Calculated properties

monoclinic ZnAl2GeN4 in No. 6, fixed ZnAl2SnN4 cell / DFT-PBEsol / avg. NN distance rNN: 1.916 Å / mean distance between the germanium site and the 4 closest atoms: 1.929 Å
monoclinic Cu2H2OS in No. 6, -2.4% uniaxial deformation along [010], cell otherwise fixed / DFT-PBE / avg. NN distance rNN: 1.478 Å / minimum distance from Cu to its nearest neighbors: 1.990 Å / longest Cu–X distance (X = first-shell neighbor): 2.578 Å
rhombohedral Sb in No. 166, under biaxial strain of -2.25% in the (10-10) plane, other dimensions fixed / DFT-PBEsol / avg. NN distance rNN: 2.905 Å / minimum distance from Sb to its nearest neighbors: 2.905 Å / longest Sb–X distance (X = first-shell neighbor): 3.238 Å
Rb3TiF7 in P4/mbm, on the lattice of Cs3TiF7 / DFT-PBE / avg. NN distance rNN: 2.320 Å / average distance from the Rb site to its first coordination shell: 3.203 Å
SnSe2, sheet / DFT-PBE / avg. NN distance rNN: 2.745 Å / thickness excluding van der Waals radii: 3.193 Å / lattice constant a: 3.869 Å / mean distance between the selenium site and the 3 closest atoms: 2.745 Å
K4PbI6 in Pbam, +3% uniaxial strain along [001], other dimensions held / DFT-PBEsol / avg. NN distance rNN: 3.364 Å / minimum distance from Pb to its nearest neighbors: 3.217 Å / longest Pb–X distance (X = first-shell neighbor): 3.229 Å
trigonal SrAl2Si2 in No. 164, under biaxial strain of +3% in the (0001) plane, other dimensions fixed / DFT-PBE / avg. NN distance rNN: 2.726 Å / minimum distance from Sr to its nearest neighbors: 3.247 Å / longest Sr–X distance (X = first-shell neighbor): 3.247 Å
tetragonal PtCu3Al4 in No. 123, under biaxial strain of +3% in the (001) plane, other dimensions fixed / DFT-PBEsol / avg. NN distance rNN: 2.645 Å / minimum distance from Pt to its nearest neighbors: 2.673 Å / longest Pt–X distance (X = first-shell neighbor): 3.185 Å
ZrO2 in Pca21, -3.6% biaxial strain in the (100) plane, other dimensions held / DFT-PBE / avg. NN distance rNN: 2.043 Å / minimum distance from Zr to its nearest neighbors: 2.010 Å / longest Zr–X distance (X = first-shell neighbor): 2.203 Å
rhombohedral Rh3Te8 in No. 148, -2.25% uniaxial deformation along [1-100], cell otherwise fixed / DFT-PBEsol / avg. NN distance rNN: 2.623 Å / minimum distance from Te to its nearest neighbors: 2.615 Å / longest Te–X distance (X = first-shell neighbor): 2.880 Å
Bi3SbSe6, nanosheet, +2% in-plane uniaxial strain perpendicular to the shortest lattice vector, other dimensions fixed / DFT-PBEsol / avg. NN distance rNN: 2.851 Å / thickness excluding van der Waals radii: 6.889 Å / minimum distance from Se to its nearest neighbors: 2.740 Å / longest Se–X distance (X = first-shell neighbor): 3.094 Å
trigonal VWSe2Te2 in No. 156, fixed NbWSe2Te2 cell / PBE+D3(BJ) / avg. NN distance rNN: 2.587 Å / mean distance between the vanadium site and the 6 closest atoms: 2.596 Å
hexagonal Ru6GaSn in No. 187, fixed Mn6GaSn cell / DFT-PBEsol / avg. NN distance rNN: 2.567 Å / mean distance between the ruthenium site and the 12 closest atoms: 2.596 Å
monoclinic GaVS2Se2 in No. 6, +2.4% [001]/[010] shear strain / PBE+D3(BJ) / avg. NN distance rNN: 2.377 Å / minimum distance from Ga to its nearest neighbors: 2.386 Å / longest Ga–X distance (X = first-shell neighbor): 2.590 Å
hexagonal MnBi in No. 194, under biaxial strain of +2.4% in the (0001) plane, other dimensions fixed / DFT-PBEsol / avg. NN distance rNN: 2.838 Å / minimum distance from Mn to its nearest neighbors: 2.816 Å / longest Mn–X distance (X = first-shell neighbor): 2.861 Å
mullite-type Bi2Al4O9, under biaxial strain of -2.25% in the (001) plane, other dimensions fixed / DFT-PBEsol / avg. NN distance rNN: 1.844 Å / minimum distance from O to its nearest neighbors: 1.734 Å / longest O–X distance (X = first-shell neighbor): 2.167 Å